Compound & System & Method & θ(Cl–Si–F) [deg] \\
\hline
gaseous SiFCl2Br & name: bromodichlorofluorosilane & ωB97X-D3(BJ) & 108 \\